According to HISS, Ga on Hf's site near the interface of amorphous HfO2 on amorphous In3GaZn2O8 (1.4 Å into the amorphous HfO2 from interface 1, at a site bonded to 6 O) (remark: one site in one model; shallow levels aren't counted) has a stable charge state at the a-In$_3$GaZn$_2$O$_8$ VBM of 0.00 e and a stable charge q with the Fermi energy at the amorphous In$_3$GaZn$_2$O$_8$ conduction-band edge of -1 e. At the TASK level, an O vacancy with 2 neighboring O replaced by 2 N, near the a-Al$_2$O$_3$/a-In$_3$GaZn$_2$O$_8$ interface (0.4 Å into the a-In$_3$GaZn$_2$O$_8$ from interface 1) (remark: one site in one model; shallow levels aren't counted; involves a charge at which two N have bonded as N2 or its anion; includes a wider rearrangement of the stack) shows a stable charge state at the a-In$_3$GaZn$_2$O$_8$ VBM of 6 e.